DFT results

| Crystal | Symmetry | Case | Method | Remark | Result |
|---|---|---|---|---|---|
| 4H-carborundum | - | interstitial C (Cᵢ), 4H polytype, charge -1, Cs symmetry, local vibrational mode: the 4th highest of 4, in a phonon gap | DFT-r2SCAN | - | proportion of the vibrational mode's kinetic energy localised on the carbon of the defect 0.25; fractional contribution to the mode kinetic energy from a Si neighbour 1.78 Å away from the C of the defect 0.12; fractional contribution to the mode kinetic energy from a Si neighbour 1.77 Å away from the C of the defect 0.10; normalised kinetic energy distribution (KED) weight of the Si atom contributing more to the mode out of 2 nearby 0.09; fraction of the mode's kinetic energy on one C atom 1.43 Å from the defect C atom 0.09; fraction of the mode's kinetic energy on a nearby Si atom (smaller contribution of 2 such atoms) 0.07 |
| monoclinic hafnium(IV) oxide | #14 | H–O defect pair (Hᵢ–Oᵢ), charge +1, at a 3-fold site of O, C1 symmetry, local vibrational mode: the 2nd highest of 4, a bend or wag of H across its bond to O | DFT-r2SCAN | - | proportion of the vibrational mode's kinetic energy localised on the hydrogen of the defect 0.84; fractional contribution to the kinetic energy of the mode from one oxygen atom located 0.97 Å from the defect hydrogen 0.08 |
| α-quartz silicon(IV) oxide | - | N at an interstitial site (Nᵢ), charge +1, C1 symmetry, local vibrational mode: the only one, mainly a stretch of O-N | DFT-r2SCAN | - | proportion of the vibrational mode's kinetic energy localised on the nitrogen of the defect 0.52; fractional contribution to the kinetic energy of the mode from one oxygen atom located 1.21 Å from the defect nitrogen 0.47; tilt of the defect N atom's oscillation direction away from the c-axis 73 deg |
| α-Al2O3 | R-3c | interstitial N, charge -1, C1 symmetry, local vibrational mode: the highest of 2, mainly a stretch of O-N | DFT-r2SCAN | - | fractional contribution to the kinetic energy of the mode from one oxygen atom located 1.49 Å from the defect nitrogen 0.51; proportion of the vibrational mode's kinetic energy localised on the nitrogen of the defect 0.37; kinetic energy distribution (KED) fraction for one oxygen atom in the vicinity of the defect 0.08; tilt of the defect N atom's oscillation direction away from the c-axis 45 deg |
| Si2N2O | Cmc21 | O on N's site next to interstitial H, charge 0, C1 symmetry, local vibrational mode: the highest of 2, mainly a stretch of Si-H | DFT-r2SCAN | - | proportion of the vibrational mode's kinetic energy localised on the hydrogen of the defect 0.97; fractional contribution to the mode kinetic energy from a Si neighbour 1.46 Å away from the H of the defect 0.03 |
| c-elemental silicon | - | Li–O defect pair (Liᵢ–Oᵢ), charge +1, Cs symmetry, local vibrational mode: the highest of 4 | DFT-r2SCAN | - | proportion of the vibrational mode's kinetic energy localised on the oxygen of the defect 0.81; fraction of the mode's kinetic energy on a Si atom 1.65 Å from the defect's O atom (larger fraction of 2 such atoms) 0.10; fraction of the mode's kinetic energy on a Si atom 1.65 Å from the defect's O atom (smaller fraction of 2 such atoms) 0.09; angle of the mode eigenvector to a ⟨111⟩ axis at the defect's oxygen atom 0 deg |
| hafnium zirconate | #7 | C–H defect pair (C_O–Hᵢ), polar orthorhombic phase, Hf and Zr in alternate (001) planes, charge -1, at a 4-fold site of O, C1 symmetry, local vibrational mode: the highest of 3, mainly a stretch of C-H | DFT-r2SCAN | - | proportion of the vibrational mode's kinetic energy localised on the hydrogen of the defect 0.92; proportion of the vibrational mode's kinetic energy localised on the carbon of the defect 0.08 |
| α-gallium mononitride | - | Mn–H defect pair (Mn_Ga–Hᵢ), charge 0, C3v symmetry, local vibrational mode: the 2nd highest of 3, a bend or wag of H across its bond to N, 2-fold degenerate | DFT-r2SCAN | may lie within the host's longitudinal optical band | proportion of the vibrational mode's kinetic energy localised on the hydrogen of the defect 0.42; fractional contribution to the kinetic energy of the mode from one nitrogen atom located 1.02 Å from the defect hydrogen 0.28 |
| monoclinic zirconium(IV) oxide | - | interstitial O (Oᵢ), charge 0, at a 3-fold site of O, C1 symmetry, local vibrational mode: the only one, mainly a stretch of O-O | DFT-r2SCAN | - | normalised kinetic energy distribution (KED) weight in the mode for a neighbouring O atom 1.48 Å away from the defect's O 0.51; proportion of the vibrational mode's kinetic energy localised on the oxygen of the defect 0.49 |
| bixbyite diindium trioxide | #206 | N at an interstitial site (Nᵢ), charge 0, C1 symmetry, local vibrational mode: the highest of 3, mainly a stretch of O-N | DFT-r2SCAN | - | proportion of the vibrational mode's kinetic energy localised on the nitrogen of the defect 0.50; fractional contribution to the kinetic energy of the mode from one oxygen atom located 1.35 Å from the defect nitrogen 0.50; angle of the mode eigenvector to a ⟨110⟩ axis at the defect's nitrogen atom 13 deg |
| 2H-tungsten(IV) selenide | - | P–H defect pair (P_Se–Hᵢ), 2H polytype, at the measured lattice, charge 0, C3v symmetry, local vibrational mode: the 3rd highest of 4 | DFT-r2SCAN | - | proportion of the vibrational mode's kinetic energy localised on the phosphorus of the defect 0.84; mode KE fraction on one W at 2.38 Å from defect P (max. of 3 values) 0.04; kinetic energy fraction of the mode localized on the 2nd largest contributor of the 3 W neighbors at 2.38 Å from the defect P 0.04; mode KE fraction on one W at 2.38 Å from defect P (3rd highest of 3 values) 0.04; proportion of the vibrational mode's kinetic energy localised on the hydrogen of the defect 0.03; tilt of the defect P atom's oscillation direction away from the c-axis 0 deg |
| beta-Si3N4 | P63/m | vacancy of N next to interstitial H, charge +2, Cs symmetry, local vibrational mode: the only one | DFT-r2SCAN | - | proportion of the vibrational mode's kinetic energy localised on the hydrogen of the defect 0.69; kinetic energy distribution (KED) fraction for one nitrogen atom in the vicinity of the defect 0.06; tilt of the defect H atom's oscillation direction away from the c-axis 90 deg |
| Cu2O | Pn-3m | Na on Cu's site next to interstitial H, charge 0, C1 but nearly Cs symmetry, local vibrational mode: the 2nd highest of 3 | DFT-r2SCAN | - | proportion of the vibrational mode's kinetic energy localised on the hydrogen of the defect 0.95; angle of the mode eigenvector to a ⟨110⟩ axis at the defect's hydrogen atom 17 deg |
| indium gallium zinc oxide | #10 | Si–vacancy defect pair (Si_Ga–V_In), Ga and Zn ordered in rows, charge -2, C1 symmetry, local vibrational mode: the 4th highest of 4, mainly a stretch of O-Si | DFT-r2SCAN | - | fractional contribution to the kinetic energy of the mode from one oxygen atom located 1.68 Å from the defect silicon 0.53; fractional contribution to the kinetic energy of the mode from one oxygen atom located 1.66 Å from the defect silicon 0.18; proportion of the vibrational mode's kinetic energy localised on the silicon of the defect 0.14; fractional contribution to the kinetic energy of the mode from one oxygen atom located 1.64 Å from the defect silicon 0.09 |
| B4 zinc monoxide | - | vacancy–H defect pair (V_O–Hᵢ), charge +1, C3v symmetry, local vibrational mode: the highest of 2, 2-fold degenerate | DFT-r2SCAN | the H fills the vacancy | proportion of the vibrational mode's kinetic energy localised on the hydrogen of the defect 0.96 |
| β-gallium sesquioxide | #12 | Ge–H defect pair (Ge_Ga–Hᵢ), charge 0, at a 4-fold site of Ga, C1 symmetry, local vibrational mode: the 3rd highest of 3, a bend or wag of H across its bonds to Ge and Ga | DFT-r2SCAN | - | proportion of the vibrational mode's kinetic energy localised on the hydrogen of the defect 0.91 |
| zinc-blende GaAs | F-43m | interstitial O, charge 0, C1 symmetry, local vibrational mode: the 2nd highest of 2 | DFT-r2SCAN | - | proportion of the vibrational mode's kinetic energy localised on the oxygen of the defect 0.56; fractional contribution to the mode kinetic energy from a Ga neighbour 1.82 Å away from the O of the defect 0.24; fractional contribution to the kinetic energy of the mode from one arsenic atom located 1.76 Å from the defect oxygen 0.19; angle of the mode eigenvector to a ⟨110⟩ axis at the defect's oxygen atom 24 deg |
| cubic aluminium arsenide | - | O–H defect pair (O_As–Hᵢ), charge 0, Cs symmetry, local vibrational mode: the highest of 10 found about its light atoms, mainly a stretch of Al-H | DFT-r2SCAN | further local modes may be missing | proportion of the vibrational mode's kinetic energy localised on the hydrogen of the defect 0.98; angle of the mode eigenvector to a ⟨111⟩ axis at the defect's hydrogen atom 16 deg |
| magnesium monoxide | #225 | B–B defect pair (B_Mg–B_Mg), charge 0, C2 symmetry, local vibrational mode: the 4th highest of 6, shared by the defect's B and B | DFT-r2SCAN | the structure may be metastable in r2SCAN | fractional contribution to the kinetic energy of the mode from one oxygen atom located 1.60 Å from the defect boron 0.02; fractional contribution to the kinetic energy of the mode from one oxygen atom located 1.61 Å from the defect boron 0.02; displacement angle θ relative to ⟨110⟩ (other B of the two in the defect) 20 deg |
| 2H-moly disulfide | #194 | C–vacancy defect pair (C_S–V_S), 2H polytype, at the measured lattice, charge -2, C3v symmetry, local vibrational mode: the 2nd highest of 2 | DFT-r2SCAN | - | proportion of the vibrational mode's kinetic energy localised on the carbon of the defect 0.67; mode KE fraction on one Mo at 1.97 Å from defect C (max. of 3 values) 0.07; kinetic energy fraction of the mode localized on the 2nd largest contributor of the 3 Mo neighbors at 1.97 Å from the defect C 0.07; mode KE fraction on one Mo at 1.97 Å from defect C (3rd highest of 3 values) 0.07; tilt of the defect C atom's oscillation direction away from the c-axis 0 deg |
| germanium-I | - | S–O defect pair (S_Ge–Oᵢ), at the measured lattice, charge 0, C1 symmetry, local vibrational mode: the 2nd highest of 4 | DFT-r2SCAN | - | proportion of the vibrational mode's kinetic energy localised on the oxygen of the defect 0.60; fractional contribution to the mode kinetic energy from a Ge neighbour 1.75 Å away from the O of the defect 0.20; fractional contribution to the mode kinetic energy from a Ge neighbour 1.80 Å away from the O of the defect 0.18; angle of the mode eigenvector to a ⟨111⟩ axis at the defect's oxygen atom 11 deg |
| cassiterite (tin(IV) oxide) | - | C incorporated on the O sublattice (C_O), charge +2, C1 symmetry, local vibrational mode: the 2nd highest of 3, mainly a stretch of O-C | DFT-r2SCAN | - | proportion of the vibrational mode's kinetic energy localised on the carbon of the defect 0.65; fractional contribution to the kinetic energy of the mode from one oxygen atom located 1.31 Å from the defect carbon 0.34; tilt of the defect C atom's oscillation direction away from the c-axis 32 deg |